With WC, we obtain for TaNbTiN3 (tantalum niobium titanium nitride) in Amm2 a density of states within about 0.2 eV of the Fermi level of 0.499 states/eV per atom. With PBEsol, we obtain for CSi7 in Cm (+0.75% biaxial strain in the (001) plane) a density of states within about 0.2 eV of the Fermi level of 0.071 states/eV per atom, an energy relative to the unstrained cell of 1.254 meV/atom and a mean in-plane stress, positive in tension of 1.532 GPa. With r2SCAN, we obtain for MoSiC2 in P3m1 (-1.5% uniaxial strain along [0001]) a density of states within about 0.2 eV of the Fermi level of 0.303 states/eV per atom, a mean Fermi velocity of 3.467 10⁵ m/s, an energy relative to the unstrained cell of 3.430 meV/atom and a uniaxial stress, positive in tension of -6.283 GPa. Calculations on Zr3Ti3Hg2 in R32 with rSCAN yield a density of states within about 0.2 eV of the Fermi level of 0.676 states/eV per atom. Calculations on Ta3WC2N2 in Cm (+2.4% biaxial strain in the (100) plane, other dimensions held) with PBE yield a density of states within about 0.2 eV of the Fermi level of 0.420 states/eV per atom, an energy relative to the unstrained cell of 30.05 meV/atom and a mean in-plane stress, positive in tension of 17.37 GPa. With PBE, we obtain for La2FeAlO6 (lanthanum iron aluminum oxide) in P4/mmm (at 20 GPa) a density of states within about 0.2 eV of the Fermi level of 0.238 states/eV per atom and a spin polarisation near the Fermi level of -56.50 %. Calculations on MnFe2CoB2 (manganese iron cobalt boride) in Cm (+0.8% biaxial strain in the (001) plane) with PBE yield a density of states within about 0.2 eV of the Fermi level of 0.761 states/eV per atom, a spin polarisation near the Fermi level of -13.93 %, a largest spin moment on one atom of 1.959 μB, an energy relative to the unstrained cell of 1.758 meV/atom and a mean in-plane stress, positive in tension of 3.745 GPa. With MS2, we obtain for L10 PtZn in P4/mmm (-2% biaxial strain in the (001) plane) a density of states within about 0.2 eV of the Fermi level of 0.241 states/eV per atom and a mean Fermi velocity of 11.13 10⁵ m/s. With WC, we obtain for Au5FBr4 in I4/mmm a density of states within about 0.2 eV of the Fermi level of 0.349 states/eV per atom. With LDA, we obtain for V2AlC (vanadium aluminum carbide) in P6_3/mmc (on the lattice of Ti2AlC) a density of states within about 0.2 eV of the Fermi level of 0.680 states/eV per atom. Calculations on MoGeSi in Cmcm (+2% biaxial strain in the (010) plane, other dimensions held) with PBE (remark: doubtful) yield a density of states within about 0.2 eV of the Fermi level of 0.140 states/eV per atom. With r2SCAN, we obtain for the W-Ag compound W3Ag in Pm-3m a density of states within about 0.2 eV of the Fermi level of 0.507 states/eV per atom and a mean Fermi velocity of 6.735 10⁵ m/s. With PW91, we obtain for BiNbSe2Te2 in P-6m2 a density of states within about 0.2 eV of the Fermi level of 0.684 states/eV per atom. With LDA, we obtain for FeSbS2Te2 in P-6m2 a density of states within about 0.2 eV of the Fermi level of 0.645 states/eV per atom, a spin polarisation near the Fermi level of -12.55 % and a largest spin moment on one atom of 1.587 μB. With PBE, we obtain for BaNiSTe in Pmm2 (at 2 GPa) (remark: doubtful: the average over energy may be far from the value at the Fermi level itself, and can even change the other way) a density of states within about 0.2 eV of the Fermi level of 0.579 states/eV per atom. Calculations on Sr2MoO4 (strontium molybdenum oxide) in I4/mmm (at 6 GPa) with PBE yield a density of states within about 0.2 eV of the Fermi level of 0.353 states/eV per atom.